First-principles data

| crystal | space group | case | functional | remark | energy of the lowest plasmon for the best-conducting or the mean polarisation [eV] |
|---|---|---|---|---|---|
| GaPdLi2 | #216 | wavelength: 633, thickness: 10 | PBEsol, for the best-conducting or the mean polarisation | above a zero of ε1 at 4.08 eV that is too damped to count | 7.04 |
| AlZr4N5 | P3m1 | - | r2SCAN, for the best-conducting or the mean polarisation | - | 2.89 |
| NbTlTe2 | #160 | - | r2SCAN, for the best-conducting or the mean polarisation | - | 17.86 |
| SrCa7Pd2 | P4mm | - | r2SCAN, for the best-conducting or the mean polarisation | - | 7.44 |
| Hf3C2As | #194 | wavelength: 633, thickness: 10 | PBEsol, for the best-conducting or the mean polarisation | above a zero of ε1 at 1.21 eV that is too damped to count | 20.25 |
| Bi3Sr4Te | #221 | - | r2SCAN, for the best-conducting or the mean polarisation | - | 9.50 |
| GaSc | #221 | - | r2SCAN, for the best-conducting or the mean polarisation | above a zero of ε1 at 0.60 eV that is too damped to count | 14.38 |
| NiAs-type BiPt | - | - | r2SCAN, for the best-conducting or the mean polarisation | - | 13.27 |
| Hg5H2ClF2 | #12 | - | r2SCAN+rVV10, for the best-conducting or the mean polarisation | - | 5.03 |
| BaZnSb2 | P4/nmm | - | r2SCAN+rVV10, for the best-conducting or the mean polarisation | above a zero of ε1 at 1.64 eV that is too damped to count | 11.97 |
| Ga7Nb2C | #166 | - | r2SCAN, for the best-conducting or the mean polarisation | - | 15.61 |
| Cd2Ca | #227 | - | r2SCAN, for the best-conducting or the mean polarisation | - | 8.75 |